Computed values

Al7BN8 in Cm, Ir on B's site, an ordered alloy; r²SCAN; shortest Ir–N separation, defect charge -3 2.19 Å; off-centre displacement of the Ir atom at charge -3 0.58 Å; shortest Ir–N separation, defect charge -4 2.22 Å; off-centre displacement of the Ir atom at charge -4 0.77 Å